First-principles data

Cr2GaC (space group R3m); r2SCAN; occupation n_3d per Cr atom 5.1; DOS-weighted average of E − E<sub>F</sub> over occupied Cr 3d states -2.66 eV; occupation n_4s per Ga atom 1.1; DOS-weighted average of E − E<sub>F</sub> over occupied Ga 4s states -6.85 eV; occupation n_4p per Ga atom 2.2; DOS-weighted average of E − E<sub>F</sub> over occupied Ga 4p states -3.99 eV
cubic Li<sub>6</sub>MgBr<sub>2</sub>Cl<sub>6</sub> (space group #225); r2SCAN; occupation n_4p per Br atom 5.7; centre of gravity of the occupied Br 4p states with respect to the top of the valence band -1.07 eV; occupation n_3p per Cl atom 5.8; centre of gravity of the occupied Cl 3p states with respect to the top of the valence band -1.33 eV